Computed values

Compound; System; Method; Remark; Energy relative to the polar Pca21 phase [meV per formula unit]
Sc-doped, O-deficient tetragonal ZrO2 (P42/nmc) with Sc on 12.5% of cation sites and compensating vacancies on 3.12% of O sites; zero pressure, one Zr28Sc4O62 SQS; r2SCAN+rVV10; "this method missed its lab check; the polar phase is strongly distorted"; -13.8
Mn-doped orthorhombic Pbcn HfO2 with 6.25% of cation sites doped and charge-compensating O vacancies on 3.12% of O sites; zero pressure, one Hf30Mn2O62 SQS; HSE06 on r2SCAN+rVV10 geometries; not checked against measurements; 37.0
Pbca-phase Hf0.5Zr0.5O2:Ge (Ge on 3.12% of cation sites) containing uncompensated vacancies on 3.12% of O sites; zero pressure, one Zr16Hf15GeO62 SQS; GGA-PBEsol; not checked against measurements; -3.1
Y-doped, O-deficient tetragonal ZrO2 (P42/nmc) with Y on 18.8% of cation sites and compensating vacancies on 4.69% of O sites; zero pressure, one Zr26Y6O61 SQS; HSE06 on r2SCAN+rVV10 geometries; "the same calculation in r2SCAN+rVV10 missed its lab check; the polar phase is strongly distorted; a more distorted form of the stress-free polar phase is lower; nearer to cubic than to tetragonal"; -65.3